Compound  Space group  System  Method  Remark  Substitutional energy [eV]
Sr2MnGe2O7  P-421m  N substituting for O (site 2 of 3), 1 in 28  r2SCAN+rVV10  doubtful: it includes the strain energy of another functional's geometry  4.6